Computed values

Within BEEF-vdW on rescaled rev-vdW-DF2 geometries, the Mg_Pd defect 2.3 Å below the Pd(111) surface (remark: the same calculation in rev-vdW-DF2 missed its lab check on pure metals) is found to have a substitution energy of Mg for Pd relative to bulk Mg and bulk Pd of -2.34 eV and a segregation energy relative to the equivalent site 4.5 Å below the surface (negative if this site is favored) of -0.16 eV.

A C atom (bonded to 3 H and Al; one of 2 alike) of intact adsorbed AlMe2F on hydroxylated α-Al2O3(0001) surface with 15.3 bridging OH groups per nm² (coverage 0.73 × 10¹⁴ cm⁻²) was studied in r²SCAN ΔSCF on r²SCAN+rVV10 geometries (remark: not checked against measurements), where its core-level C 1s binding-energy shift (relative to C bonded to 3 H and Al in gaseous AlMe2F) equals -2.29 eV, its initial-state part of the C 1s shift (relative to C bonded to 3 H and Al in gaseous AlMe2F) equals -1.35 eV and its final-state (screening) part of the C 1s shift (relative to C bonded to 3 H and Al in gaseous AlMe2F) equals -0.94 eV.

A surface Co atom (bonded to 7 Si, and to Br of the adsorbate; 0.5 Å below the adsorbate-free surface's top heavy atom) beside adsorbed atomic Br on bare CoSi2(111) slab whose topmost trilayer is Si–Co–Si (coverage 0.91 × 10¹⁴ cm⁻²) was studied in RPBE ΔSCF on r²SCAN+rVV10 geometries (remark: its lab check passed, but had no case like this), where its Co 2p3/2 binding energy shift relative to the substrate peak equals -0.33 eV.

The etch step (*O)SiF3 + HF(g) + HF(g) → *OH + HF(g) + SiF4(g) (HF breaking the last Si-O back bond, with a second HF as the proton's relay; once the site has reacted with 2 HF) on α-cristobalite SiO2(101) with 4.9 F per nm² (1.63 nm² cell) was studied in rev-vdW-DF2//r²SCAN+rVV10 (remark: r2SCAN+rVV10 missed its lab check on barriers), where its transition-state energy relative to the separated reactants equals 0.40 eV and its energy barrier for the back reaction from the adsorbed product complex equals 1.05 eV.

The reaction C2F3O2* → C2F3O* + O* at a full inhibitor layer of CF3COOH (bound by CF3COOH → C2O2F3* + ½ H2; 6.3 per nm²) on bare Ru(0001) (1.57 nm² cell) was studied in transition-state theory on rev-vdW-DF2//r²SCAN+rVV10 (remark: r2SCAN+rVV10 missed its lab check on layers' densities and losses; faster ways of decomposing weren't searched; the loss may only thin the layer; the product can fall back, so it assumes a further step that takes 1 s; the products may lie far above their lowest places), where its log10 of the net rate per site in s⁻¹ at 150 °C, for this reaction in the absence of competing ones equals -10.4, its log10 of the net rate per site in s⁻¹ at 250 °C, for this reaction in the absence of competing ones equals -8.4, its log10 of the net rate per site in s⁻¹ at 350 °C, for this reaction in the absence of competing ones equals -7.0 and its log10 of the net rate per site in s⁻¹ at 450 °C, for this reaction in the absence of competing ones equals -6.1.

An O atom (neighbours Ga at 1.86 Å (which has 4 O), Zn at 1.94 Å (4 O), In at 2.21 Å (5 O); 2.61 Å from the defect) at an O vacancy (charge +2; the missing O was bonded to 2 In and 2 Zn; nearest metals Zn at 2.4 Å, In at 2.4 Å, In at 2.4 Å, Zn at 2.9 Å and Zn at 3.4 Å) in amorphous 1:1:4 indium-gallium-zinc oxide was studied in LAK on r²SCAN geometries (remark: such values missed their lab check; a learned potential made the glass), where its oxygen-17 quadrupolar coupling C_Q equals 4.35 MHz and its EFG tensor asymmetry equals 0.33.

Within r²SCAN+rVV10, the reaction Si-H* + RuCpEt(CO)2 → Si-Et* + RuH(C5H5)(CO)2 (RuCpEt(CO)2 = dicarbonyl(cyclopentadienyl)(ethyl)ruthenium) on Si(100)-(2×1) with H-Si-Si-H surface dimers (one H per dimer atom) (surface cell area 1.18 nm²) is found to have a d_TS(Si–C) of the bond formed in the reaction of 2.12 angstrom, a d_TS(Ru–H) of the bond formed in the reaction of 3.21 angstrom, a d_TS(Si–H) of the bond cleaved in the reaction of 1.55 angstrom and a lower limit of the transition-state imaginary frequency of 93 cm⁻¹.

Within DFT (r2SCAN), an O atom (bonded to 2 In and 1 Ga; 2.83 Å from the defect) at interstitial H (charge +1; as a hydroxyl; nearest metals Ga at 2.5 Å, Ga at 2.6 Å, In at 2.6 Å, In at 2.7 Å and In at 2.7 Å) in melt-quenched amorphous InGaZnO4 (quench rate 3 K/ps) (remark: such values missed their lab check; a learned potential made the glass) is found to have an oxygen-17 quadrupolar coupling C_Q of 3.82 MHz and an EFG tensor asymmetry of 0.77.

Within harmonic transition-state theory on optB88-vdW//rev-vdW-DF2, the reaction MoOF2* → MoOF* + F* on Mo(321) (remark: the same calculation in rev-vdW-DF2 missed its lab check on barriers; no saddle was found on the path) is found to have a log10(k_f/s⁻¹) at 200 °C of 11.7, a log10(k_f/s⁻¹) at 300 °C of 12.1, a log10(k_f/s⁻¹) at 400 °C of 12.4 and a log10 of the reverse rate constant in s⁻¹ at 300 °C, per site at unit coverages of 5.6.

An ordered monolayer of the phosphonic acid C11H25O3P (R-PO(OH)2 → RPO3H* + H*, R = undecyl, H* on a surface anion) on clean (-111) surface of monoclinic HfO2 was studied in rev-vdW-DF2 (remark: not checked against measurements; a small difference, which magnifies errors; at one density or more, a proton has passed between the heads, so the equation gives their average form; at one density or more, protons moved, so the layer isn't quite the equation's product), where its incremental reaction energy per added molecule (2.29 → 4.58 nm⁻², negative if exothermic) equals -2.5 eV.

A Zn atom (bonded to 5 O; 3.34 Å from the defect) at interstitial H (charge -1; as a hydroxyl; nearest metals Ga at 2.5 Å, Ga at 2.6 Å, Ga at 2.9 Å, Ga at 3.0 Å and Zn at 3.2 Å) in amorphous In-Ga-Zn oxide (In:Ga:Zn = 1:2:1) was studied in HSE06 on r²SCAN geometries (remark: such values missed their lab check; a learned potential made the glass; metals trap two of the electrons, and in HSE06 such forms are almost never as stable as charge +1), where its zinc-67 quadrupolar coupling C_Q equals 17.4 MHz.

Within B3LYP-D4/C-PCM, the first intermediate in the aqueous cleavage of the Si-N bond of Si(NH2)3-NHSiH3 (a cluster model of silicon nitride) by F⁻ (3 further explicit waters, etchant at 1 mol/L, associative path; at this point: adduct) is found to have a Si-N bond distance (bond to the leaving group) of 1.762 angstrom, a Si–F distance to the incoming group of 1.811 angstrom and an angle subtended at the central atom by the added group and the leaving group of 86 °.